| crystal | symmetry | functional | remark | E_mix (ref. SnSi3Ge4 and SnSi3C4, both Cm) [meV per atom] |
|---|---|---|---|---|
| SnSi3GeC3 | Cm | r2SCAN | doubtful: the cell and its end members may not have kept one structure | -249.7 |